- non-crystalline In-Zn oxide of metal composition In:Zn = 2:1, In atom (neighbours O at 2.06, 2.07, 2.10, 2.10 and 2.33 Å; H at 2.29 Å; nearest metal Zn at 3.19 Å; 2.17 Å from the defect) at an O vacancy holding two H (charge +1; as two H on metals; the missing O was bonded to 3 In and 1 Zn; nearest metals In at 2.2 Å, In at 2.2 Å, In at 2.5 Å, Zn at 2.6 Å and In at 3.3 Å): LAK on r2SCAN geometries (remark: a learned potential made the glass; the structure isn't a minimum in HSE06; this form is never the stable one in HSE06) s-projected atomic spin population (PAW sphere) -0.003 electrons, p contribution to the atom's net spin in its projector augmented-wave (PAW) sphere -0.003 electrons, d-orbital spin population in the atom's PAW sphere 0.006 electrons
- NH$_2$(a) → NH(a) + H(a) on HfN(100)-Hf/N: r2SCAN+rVV10//rev-vdW-DF2 (remark: not checked against measurements; the program warned about an electronic state) ΔE$_r$ (each adsorbed species calculated separately) 0.42 eV